First-principles data

Formula; Symmetry; Theory; Result
K₆AlTe₄Cl; P6₃mc, No. 186; r²SCAN+rVV10; "EFG tensor eigenvalue V_zz for Al 0.169 ×10²¹ V/m²; quadrupole asymmetry parameter for aluminum 0.00; absolute value of the nuclear quadrupole coupling constant of aluminum 0.599 MHz; highest Al NQR frequency 0.180 MHz; EFG tensor eigenvalue V_zz for Cl 0.157 ×10²¹ V/m²; quadrupole asymmetry parameter for chlorine 0.00"
BaSiTeO₆; P-31c, No. 163; r²SCAN; "EFG tensor eigenvalue V_zz for Ba -18.2 ×10²¹ V/m²; quadrupole asymmetry parameter for barium 0.00; absolute value of the nuclear quadrupole coupling constant of barium 104 MHz; highest Ba NQR frequency 52.0 MHz; EFG tensor eigenvalue V_zz for Si 0.04 ×10²¹ V/m²; quadrupole asymmetry parameter for silicon 0.00"
Li3AlSb2; Ibam; r²SCAN; "EFG tensor eigenvalue V_zz for Al 0.64 ×10²¹ V/m²; quadrupole asymmetry parameter for aluminum 0.11; absolute value of the nuclear quadrupole coupling constant of aluminum 2.26 MHz; highest Al NQR frequency 0.677 MHz; EFG tensor eigenvalue V_zz for Sb -14.0 ×10²¹ V/m²; quadrupole asymmetry parameter for antimony 0.19"
Pt₅AgP; P4/mmm, No. 123; r²SCAN; "EFG tensor eigenvalue V_zz for Ag 1.41 ×10²¹ V/m²; quadrupole asymmetry parameter for silver 0.00; EFG tensor eigenvalue V_zz for P 1.05 ×10²¹ V/m²; quadrupole asymmetry parameter for phosphorus 0.00"
Cu₅Zn; C2/m, No. 12; r²SCAN; "EFG tensor eigenvalue V_zz for Zn 1.23 ×10²¹ V/m²; quadrupole asymmetry parameter for zinc 0.09; absolute value of the nuclear quadrupole coupling constant of zinc 3.63 MHz; highest Zn NQR frequency 1.09 MHz"
BaCoGe; Cmme, No. 67; r²SCAN+rVV10; "EFG tensor eigenvalue V_zz for Ba -7.96 ×10²¹ V/m²; quadrupole asymmetry parameter for barium 0.15; absolute value of the nuclear quadrupole coupling constant of barium 45.4 MHz; highest Ba NQR frequency 22.8 MHz; EFG tensor eigenvalue V_zz for Co 1.25 ×10²¹ V/m²; quadrupole asymmetry parameter for cobalt 0.51"
SrCuZnGa; R3m, No. 160; r²SCAN; "EFG tensor eigenvalue V_zz for Sr -6.01 ×10²¹ V/m²; quadrupole asymmetry parameter for strontium 0.00; absolute value of the nuclear quadrupole coupling constant of strontium 44.3 MHz; highest Sr NQR frequency 7.39 MHz; EFG tensor eigenvalue V_zz for Cu 5.99 ×10²¹ V/m²; quadrupole asymmetry parameter for copper 0.00"
LaCu₂Si; P6₃/mmc, No. 194; r²SCAN; "EFG tensor eigenvalue V_zz for La -5.88 ×10²¹ V/m²; quadrupole asymmetry parameter for lanthanum 0.00; absolute value of the nuclear quadrupole coupling constant of lanthanum 29.3 MHz; highest La NQR frequency 6.28 MHz; EFG tensor eigenvalue V_zz for Cu 4.38 ×10²¹ V/m²; quadrupole asymmetry parameter for copper 0.00"
Sc₃Te; Cmcm, No. 63; r²SCAN; "EFG tensor eigenvalue V_zz for Te -9.51 ×10²¹ V/m²; quadrupole asymmetry parameter for tellurium 0.54"
Al₂GeBr₈; C2/m, No. 12; r²SCAN+rVV10; "EFG tensor eigenvalue V_zz for Al -1.39 ×10²¹ V/m²; quadrupole asymmetry parameter for aluminum 0.38; absolute value of the nuclear quadrupole coupling constant of aluminum 4.91 MHz; highest Al NQR frequency 1.43 MHz; EFG tensor eigenvalue V_zz for Ge 1.71 ×10²¹ V/m²; quadrupole asymmetry parameter for germanium 0.70"
ZnCr(BO3)2; R-3; r²SCAN+U; "EFG tensor eigenvalue V_zz for O -6.84 ×10²¹ V/m²; quadrupole asymmetry parameter for oxygen 0.56; absolute value of the nuclear quadrupole coupling constant of oxygen 4.24 MHz; highest O NQR frequency 1.20 MHz"
MnC₁₀O₂N₈H₈; P-1, No. 2; r²SCAN+rVV10; "EFG tensor eigenvalue V_zz for Mn 3.00 ×10²¹ V/m²; quadrupole asymmetry parameter for manganese 0.21; absolute value of the nuclear quadrupole coupling constant of manganese 23.9 MHz; highest Mn NQR frequency 7.11 MHz; EFG tensor eigenvalue V_zz for O 25.3 ×10²¹ V/m²; quadrupole asymmetry parameter for oxygen 0.60"
Ba₄AsPO; Cmcm, No. 63; r²SCAN+rVV10; "EFG tensor eigenvalue V_zz for O 5.18 ×10²¹ V/m²; quadrupole asymmetry parameter for oxygen 0.00; absolute value of the nuclear quadrupole coupling constant of oxygen 3.20 MHz; highest O NQR frequency 0.961 MHz"
Sc3GeN; Pm-3m; r²SCAN; "EFG tensor eigenvalue V_zz for Sc -9.40 ×10²¹ V/m²; quadrupole asymmetry parameter for scandium 0.00; absolute value of the nuclear quadrupole coupling constant of scandium 50.0 MHz; highest Sc NQR frequency 10.7 MHz; EFG tensor eigenvalue V_zz for Ge 0.00 ×10²¹ V/m²; EFG tensor eigenvalue V_zz for N 0.00 ×10²¹ V/m²"
CaY₂Ag₂Al₇; R-3m, No. 166; r²SCAN; "EFG tensor eigenvalue V_zz for Ag -3.51 ×10²¹ V/m²; quadrupole asymmetry parameter for silver 0.00"
Ca₃Ag₃Au; R-3, No. 148; r²SCAN; "EFG tensor eigenvalue V_zz for Ca -1.03 ×10²¹ V/m²; quadrupole asymmetry parameter for calcium 0.48; absolute value of the nuclear quadrupole coupling constant of calcium 1.02 MHz; highest Ca NQR frequency 0.213 MHz; EFG tensor eigenvalue V_zz for Ag 7.36 ×10²¹ V/m²; quadrupole asymmetry parameter for silver 0.33"
Hf₃Zr₃MnBi₂; P-62m, No. 189; r²SCAN; "EFG tensor eigenvalue V_zz for Hf -16.5 ×10²¹ V/m²; quadrupole asymmetry parameter for hafnium 0.86; absolute value of the nuclear quadrupole coupling constant of hafnium 1341 MHz; highest Hf NQR frequency 265 MHz; EFG tensor eigenvalue V_zz for Zr -3.05 ×10²¹ V/m²; quadrupole asymmetry parameter for zirconium 0.40"
Nb15MoO40F; C2; r²SCAN; "EFG tensor eigenvalue V_zz for Mo 6.58 ×10²¹ V/m²; quadrupole asymmetry parameter for molybdenum 0.25; absolute value of the nuclear quadrupole coupling constant of molybdenum 3.50 MHz; highest Mo NQR frequency 1.04 MHz; EFG tensor eigenvalue V_zz for F 9.28 ×10²¹ V/m²; quadrupole asymmetry parameter for fluorine 0.30"
La3AlCrS7; P63; r²SCAN; "EFG tensor eigenvalue V_zz for La 11.4 ×10²¹ V/m²; quadrupole asymmetry parameter for lanthanum 0.76; absolute value of the nuclear quadrupole coupling constant of lanthanum 56.8 MHz; highest La NQR frequency 11.4 MHz; EFG tensor eigenvalue V_zz for Al -0.50 ×10²¹ V/m²; quadrupole asymmetry parameter for aluminum 0.00"
Sc₃Co₂Cu; P4/mmm, No. 123; r²SCAN; "EFG tensor eigenvalue V_zz for Co 0.68 ×10²¹ V/m²; quadrupole asymmetry parameter for cobalt 0.00; absolute value of the nuclear quadrupole coupling constant of cobalt 6.91 MHz; highest Co NQR frequency 1.48 MHz; EFG tensor eigenvalue V_zz for Cu -1.49 ×10²¹ V/m²; quadrupole asymmetry parameter for copper 0.00"
Na₃PuV₂Se₆; C2/m, No. 12; r²SCAN; "EFG tensor eigenvalue V_zz for V -0.33 ×10²¹ V/m²; quadrupole asymmetry parameter for vanadium 0.27; absolute value of the nuclear quadrupole coupling constant of vanadium 0.419 MHz; highest V NQR frequency 0.089 MHz"
Nb₃B₂S; P6₃/mmc, No. 194; r²SCAN; "EFG tensor eigenvalue V_zz for B 0.35 ×10²¹ V/m²; quadrupole asymmetry parameter for boron 0.00; absolute value of the nuclear quadrupole coupling constant of boron 0.347 MHz; highest B NQR frequency 0.174 MHz; EFG tensor eigenvalue V_zz for S 1.99 ×10²¹ V/m²; quadrupole asymmetry parameter for sulfur 0.00"
ZrMnSi; Pnma, No. 62; r²SCAN; "EFG tensor eigenvalue V_zz for Zr 2.45 ×10²¹ V/m²; quadrupole asymmetry parameter for zirconium 0.44; absolute value of the nuclear quadrupole coupling constant of zirconium 10.4 MHz; highest Zr NQR frequency 3.01 MHz; EFG tensor eigenvalue V_zz for Mn 1.66 ×10²¹ V/m²; quadrupole asymmetry parameter for manganese 0.88"
Mg₂SCl₂; P-3m1, No. 164; r²SCAN+rVV10; "EFG tensor eigenvalue V_zz for Mg 0.117 ×10²¹ V/m²; quadrupole asymmetry parameter for magnesium 0.00; absolute value of the nuclear quadrupole coupling constant of magnesium 0.562 MHz; highest Mg NQR frequency 0.169 MHz; EFG tensor eigenvalue V_zz for S 0.145 ×10²¹ V/m²; quadrupole asymmetry parameter for sulfur 0.00"
KNiFe₂Cl₈; C2/m, No. 12; r²SCAN+U+rVV10; "EFG tensor eigenvalue V_zz for K -1.83 ×10²¹ V/m²; quadrupole asymmetry parameter for potassium 0.19; absolute value of the nuclear quadrupole coupling constant of potassium 2.66 MHz; highest K NQR frequency 1.34 MHz; EFG tensor eigenvalue V_zz for Ni -2.00 ×10²¹ V/m²; quadrupole asymmetry parameter for nickel 0.17"
Bi₂MnPtO₈; Cmmm, No. 65; r²SCAN; "EFG tensor eigenvalue V_zz for Bi 8.36 ×10²¹ V/m²; quadrupole asymmetry parameter for bismuth 0.10; absolute value of the nuclear quadrupole coupling constant of bismuth 85.3 MHz; highest Bi NQR frequency 14.2 MHz; EFG tensor eigenvalue V_zz for Mn 3.19 ×10²¹ V/m²; quadrupole asymmetry parameter for manganese 0.25"
Dy₃CoAlS₇; P6₃, No. 173; r²SCAN; "EFG tensor eigenvalue V_zz for Co -9.89 ×10²¹ V/m²; quadrupole asymmetry parameter for cobalt 0.30; absolute value of the nuclear quadrupole coupling constant of cobalt 100 MHz; highest Co NQR frequency 21.3 MHz; EFG tensor eigenvalue V_zz for Al -0.21 ×10²¹ V/m²; quadrupole asymmetry parameter for aluminum 0.10"
Mg₂ZnS₃; Cc, No. 9; r²SCAN; "EFG tensor eigenvalue V_zz for Zn -0.33 ×10²¹ V/m²; quadrupole asymmetry parameter for zinc 0.35; absolute value of the nuclear quadrupole coupling constant of zinc 0.967 MHz; highest Zn NQR frequency 0.283 MHz"
Zr₄GeSb; P4/mcc, No. 124; r²SCAN; "EFG tensor eigenvalue V_zz for Zr 1.50 ×10²¹ V/m²; quadrupole asymmetry parameter for zirconium 0.29; absolute value of the nuclear quadrupole coupling constant of zirconium 6.39 MHz; highest Zr NQR frequency 1.89 MHz; EFG tensor eigenvalue V_zz for Ge 13.1 ×10²¹ V/m²; quadrupole asymmetry parameter for germanium 0.00"
HgVCl₃; P-1, No. 2; r²SCAN+U+rVV10; "EFG tensor eigenvalue V_zz for V -6.02 ×10²¹ V/m²; quadrupole asymmetry parameter for vanadium 0.35; absolute value of the nuclear quadrupole coupling constant of vanadium 7.57 MHz; highest V NQR frequency 1.60 MHz"
Ti4TaFe; C2/m; r²SCAN; "EFG tensor eigenvalue V_zz for Ta -8.73 ×10²¹ V/m²; quadrupole asymmetry parameter for tantalum 0.22; absolute value of the nuclear quadrupole coupling constant of tantalum 669 MHz; highest Ta NQR frequency 143 MHz; EFG tensor eigenvalue V_zz for Fe 2.51 ×10²¹ V/m²; quadrupole asymmetry parameter for iron 0.06"
Y4In5Ga2; P2/m; r²SCAN; "EFG tensor eigenvalue V_zz for Ga 1.72 ×10²¹ V/m²; quadrupole asymmetry parameter for gallium 0.97; absolute value of the nuclear quadrupole coupling constant of gallium 7.13 MHz; highest Ga NQR frequency 4.09 MHz"